Simulation summary

Q: What does HSE06 give for the (201) face of Sr6Sc2Al4O15 (space group C2) (top layer O (out of SrAlO), then SrAl (out of SrAlO) and O, from the bulk band edges)?
A: The ionization energy is 7.9 eV.

Task: estimate the r2SCAN result for the (010) face of KCuAlF6 (space group Pnma) (top layer a half layer of F, then a half layer of AlF2, a half layer of F and KCuF2, from the bulk band edges).
Answer: electron affinity 6.4 eV

Task: estimate the HSE06 result for the (100) face of AuInCr4S8 (space group F-43m) (top layer a half layer of Au, then 2 S, from the bulk band edges).
Answer: ionization energy 6.0 eV

Task: estimate the r2SCAN result for the (101) surface of LaZn2Al2 (space group I4/mmm) (ending in half a plane of La over Al).
Answer: surface energy 1.4 J/m2

Task: estimate the r2SCAN result for the (100) face of SrSc2S4 (space group Pnma) (top layer Sr, then S).
Answer: tensile surface stress averaged over directions -0.2 N/m

Task: estimate the HSE06 result for zinc at the lithium position (Zn(Li)) in LiMg2RuH7 (space group P6_3/mmc).
Answer: transition level above valence band (+1/-1) 3.75 eV and transition level below conduction band (+1/-1) 0.80 eV

Task: estimate the r2SCAN+rVV10 result for a random alloy of CdSn0.25Si0.75As2 (space group I-42d).
Answer: mixing energy 8.5 meV/atom, interaction parameter 0.181 eV per shared site, density 5.26 g/cm³ and volume above Vegard's law 0.0 %

Task: estimate the r2SCAN result for the (101) face of Ba2RhO4 (space group I4/mmm) (top layer a half layer of O, then Ba).
Answer: surface energy 1.1 J/m2

Task: estimate the r2SCAN with HSE06 band edges result for sulfur at the fluorine position (S(F)) in SrYF5 (space group C2/c) (Wyckoff position 4e at (0, 0.88, 0.25)) (remark: further charges may be stable).
Answer: unpaired electrons (charge +3) 0.00, unpaired electrons (charge +1) 0.00, unpaired electrons (charge 0) 1 and unpaired electrons (charge -1) 0.00

Task: estimate the r2SCAN with HSE06 band edges result for Li on Zn's site in CuZn2GaS4 (space group I-42m).
Answer: transition level above valence band (0/-1) 0.11 eV and transition level below conduction band (0/-1) 2.52 eV

Task: estimate the r2SCAN result for the (110) surface of L12 ScPt3 (space group Pm-3m) (ending in ScPt over 2 Pt and, on the other side, ending in 2 Pt over ScPt).
Answer: mean surface energy 2.20 J/m² and mean tensile surface stress averaged over directions 1.0 N/m

Q: What does r2SCAN with HSE06 band edges give for interstitial H in BiRuSe (space group P21/c)?
A: The transition level above valence band (+1/0) is 0.94 eV and the transition level below conduction band (+1/0) is 0.01 eV.